MnGaGe (space group P4/nmm)
functional: DFT-PBEsol
average DOS within approximately ±0.4 eV of the Fermi level: 0.588 states/eV per atom
spin polarization P close to the Fermi level: -40.82 %
highest spin magnetic moment among all atomic sites: 1.749 μ_B
experimental value: ordered moment = 1.66 μB (Cu2Sb type, for Mn, M(I) site)

PdSn₅ (space group Fmmm), Bi_{Sn} (site 1 of 3), 1 out of 20
functional: AM05
average DOS within approximately ±0.4 eV of the Fermi level: 0.438 states/eV per atom

D0a NbPt₃, Pd_{Pt} (site 2 of 2), 1 out of 24
functional: DFT-r2SCAN
average DOS within approximately ±0.4 eV of the Fermi level: 0.554 states/eV per atom

PdNi₄In (space group F-43m), Cu_{Ni}, doped with 25% copper
functional: DFT-r2SCAN
average DOS within approximately ±0.4 eV of the Fermi level: 1.038 states/eV per atom

Rh2CuSi (space group P4/mmm)
functional: HSEsol
average DOS within approximately ±0.4 eV of the Fermi level: 0.273 states/eV per atom

Ag₂ClF₂ (space group Fddd)
functional: r2SCAN+SOC
average DOS within approximately ±0.4 eV of the Fermi level: 0.499 states/eV per atom

TiNb2Ge2 (space group P4/mbm)
functional: DFT-PBEsol
average DOS within approximately ±0.4 eV of the Fermi level: 0.434 states/eV per atom

La₈GeSe₄S₃ (space group R-3m)
functional: DFT-PBEsol
average DOS within approximately ±0.4 eV of the Fermi level: 0.496 states/eV per atom
Hill shear modulus: 40.38 GPa
Young's modulus E in the Hill approximation: 103.3 GPa
c11: 129.6 GPa
c12: 41.32 GPa
c13: 62.98 GPa